Task: estimate the DFT-PBEsol result for tetragonal FeCo8Se3S5 in #107.
Answer: theoretical density 6.441 g/cc, mean distance to the closest neighbouring atom 2.193 Å, lattice parameter a 6.911 Å, cell parameter along the c axis 9.981 Å, mean interatomic distance between sulfur and its 4 nearest neighbouring atoms 2.185 Å and mean interatomic distance between selenium and its 4 nearest neighbouring atoms 2.220 Å

Q: What does DFT-PBE give for monoclinic GaAl5P6 in #12?
A: The theoretical density is 3.286 g/cc, the mean distance to the closest neighbouring atom is 2.527 Å, the lattice parameter a is 13.17 Å, the b-axis length is 3.604 Å, the cell parameter along the c axis is 8.585 Å and the β (conventional cell) is 104.5 deg.

Task: estimate the DFT-PBEsol result for monoclinic Ca4Li5Al3 in #10.
Answer: theoretical density 1.646 g/cc, mean distance to the closest neighbouring atom 3.014 Å, lattice parameter a 5.858 Å, b-axis length 5.720 Å, cell parameter along the c axis 8.311 Å and β (conventional cell) 90.66 deg

Q: What does DFT-PBE give for tetragonal KAg in #123?
A: The theoretical density is 3.466 g/cc, the mean distance to the closest neighbouring atom is 3.576 Å, the mean interatomic distance between potassium and its 12 nearest neighbouring atoms is 3.753 Å and the mean interatomic distance between silver and its 12 nearest neighbouring atoms is 3.753 Å.

Q: What does DFT-PBEsol give for YTi2AlN4 in P-42m?
A: The theoretical density is 4.337 g/cc, the mean distance to the closest neighbouring atom is 1.989 Å, the lattice parameter a is 4.679 Å, the cell parameter along the c axis is 4.681 Å, the mean interatomic distance between yttrium and its 4 nearest neighbouring atoms is 2.212 Å and the mean interatomic distance between titanium and its 4 nearest neighbouring atoms is 1.986 Å.

Q: What does PBE+D3(BJ) give for monoclinic HfSnSe2S2 in #8?
A: The theoretical density is 6.026 g/cc, the mean distance to the closest neighbouring atom is 2.605 Å, the lattice parameter a is 24.92 Å, the b-axis length is 3.708 Å, the cell parameter along the c axis is 6.406 Å and the β (conventional cell) is 104.8 deg.

Q: What does DFT (r2SCAN) give for tetragonal NaLiCl2 in #123?
A: The theoretical density is 2.141 g/cc, the mean distance to the closest neighbouring atom is 2.693 Å, the mean interatomic distance between sodium and its 6 nearest neighbouring atoms is 2.694 Å and the mean interatomic distance between lithium and its 6 nearest neighbouring atoms is 2.694 Å.

Task: estimate the DFT-PBEsol result for cubic CsRbPtI6 in #216.
Answer: theoretical density 5.533 g/cc, mean distance to the closest neighbouring atom 2.961 Å, lattice parameter a 11.21 Å, mean interatomic distance between rubidium and its 12 nearest neighbouring atoms 3.967 Å and mean interatomic distance between cesium and its 12 nearest neighbouring atoms 3.967 Å